Computed values

With PET-OMat-S (machine-learned potential), we obtain for HfMnPtRh (space group F-43m) (remark: doubtful: the cell is unstable against strain in DFT) a second-order elastic constant C11 of 106.0 GPa, a second-order elastic constant C12 of 187.4 GPa and a second-order elastic constant C44 of 73.10 GPa.
Calculations on In3PtAu2 (space group P4/mmm) with PET-OMAD-S (machine-learned potential) yield a second-order elastic constant C11 of 114.2 GPa, a second-order elastic constant C12 of 97.27 GPa, a second-order elastic constant C13 of 98.29 GPa, a second-order elastic constant C33 of 162.3 GPa and a second-order elastic constant C44 of 17.30 GPa.
Calculations on Cd6Si2NF (space group Fm-3m) with GGA-PBEsol (remark: doubtful: the cell is unstable against strain in DFT) yield a second-order elastic constant C11 of 102.5 GPa, a second-order elastic constant C12 of 54.87 GPa and a second-order elastic constant C44 of -19.99 GPa.
With MACE-MPA-0 (machine-learned potential), we obtain for Ba2IrZnS6 (space group Fm-3m) a second-order elastic constant C11 of 56.46 GPa, a second-order elastic constant C12 of 50.56 GPa and a second-order elastic constant C44 of -8.32 GPa.
With GGA-PBEsol, we obtain for FePt3Mg2 (space group P4/mmm) (remark: doubtful: the cell is unstable against strain in DFT) a second-order elastic constant C11 of 124.9 GPa, a second-order elastic constant C12 of 205.2 GPa, a second-order elastic constant C13 of 120.8 GPa, a second-order elastic constant C33 of 233.7 GPa and a second-order elastic constant C44 of 82.30 GPa.
Calculations on Ru3Si (space group Fm-3m) with PET-OMat-S (machine-learned potential) (remark: doubtful: the cell is unstable against strain in DFT) yield a second-order elastic constant C11 of 201.9 GPa, a second-order elastic constant C12 of 270.6 GPa and a second-order elastic constant C44 of 20.20 GPa.
Calculations on PtCuGaAl (space group F-43m) with PET-OMat-S (machine-learned potential) yield a second-order elastic constant C11 of 128.3 GPa, a second-order elastic constant C12 of 151.6 GPa and a second-order elastic constant C44 of 46.71 GPa.
With CHGNet 0.3.0 (machine-learned potential), we obtain for SrPt4O8 (space group R-3m) a second-order elastic constant C11 of 170.6 GPa, a second-order elastic constant C12 of 76.46 GPa, a second-order elastic constant C13 of 36.89 GPa, a second-order elastic constant C33 of 56.86 GPa and a second-order elastic constant C44 of -145.0 GPa.
With PET-OMat-S (machine-learned potential), we obtain for AuAgCu2In2 (space group P3m1) a second-order elastic constant C11 of 115.7 GPa, a second-order elastic constant C12 of 91.13 GPa, a second-order elastic constant C13 of 59.69 GPa, a second-order elastic constant C33 of 138.9 GPa and a second-order elastic constant C44 of 10.96 GPa.
Calculations on NiCu (space group Pm-3m) with CHGNet 0.3.0 (machine-learned potential) (remark: doubtful: the cell is unstable against strain in DFT) yield a second-order elastic constant C11 of 153.1 GPa, a second-order elastic constant C12 of 188.1 GPa and a second-order elastic constant C44 of 96.02 GPa.
With PET-OMat-S (machine-learned potential), we obtain for PtCu6Tl (space group P-6m2) a second-order elastic constant C11 of 77.99 GPa, a second-order elastic constant C12 of 210.8 GPa, a second-order elastic constant C13 of 99.79 GPa, a second-order elastic constant C33 of 211.0 GPa and a second-order elastic constant C44 of 23.80 GPa.
With MACE-MPA-0 (machine-learned potential), we obtain for WNiCoCu (space group F-43m) (remark: doubtful: the cell is unstable against strain in DFT) a second-order elastic constant C11 of 208.5 GPa, a second-order elastic constant C12 of 235.8 GPa and a second-order elastic constant C44 of 161.2 GPa.